Simulation summary

antiparallel bilayer of WSi2N4 on MoSi2N4 midway between AbBcBbA BaAcAaB and AbBcBbA CbBaBbC stacking, sites lettered from the bottom, anions in capitals, strained to a common lattice; rev-vdW-DF2 (remark: not checked against measurements; sensitive to the choice of valence shells); energy relative to AbBcBbA BaAcAaB stacking 31.80 meV per unit cell; interlayer distance between facing atomic planes 3.087 Å
AlN(0001), with NH2 on three in four of the top Al atoms and NH3 on the rest, carrying the product of N-H* + Ru(EtCp)2 → N-Ru(EtCp)* + EtCpH, H2 adsorbed, 1.00 nm² cell; rev-vdW-DF2//r2SCAN+rVV10 (remark: not checked against measurements; the polar slab has an unscreened field; the precursor's own reaction is doubtful; the reference surface relaxed to a lower form); E_ads of the molecule (negative = bound) -0.08 eV